bare W(110) versus amorphous Si3N4 with 4.3 NH2 and 4.3 NH per nm², initial uptake of TaCl5 after the inhibitor aniline (100 Pa; a full layer wherever it stays), precursor at 10 Pa; transition-state theory on r2SCAN+rVV10 (no better than guessing on published processes) (remark: this method missed its lab check on sticking probabilities; first steps on ideal surfaces, not a film's selectivity; one patch of a glass that a learned potential made; the slab has a lower form; this approach missed its lab check on selectivity; uptake on W(110) may be too high); decadic logarithm of the uptake rate ratio r(W(110))/r(Si₃N₄) at 250 °C 0.0; decadic logarithm of the uptake rate ratio r(W(110))/r(Si₃N₄) at 400 °C 0.0; decadic logarithm of the uptake rate ratio r(W(110))/r(Si₃N₄) at 550 °C 0.1